Simulation summary

Hf4ZrSe10 (space group C2/m); PBE0@PBE; calculated band gap 1.9 eV